Calculated properties

## gaseous H2, name: hydrogen
binary-encounter-Bethe (BEB) theory on G0W0 levels//ωB97X-D3(BJ) results
remark: not checked against measurements
total electron-impact ionization cross section at 500 eV: 0.389 Å²
total electron-impact ionization cross section at 1000 eV: 0.232 Å²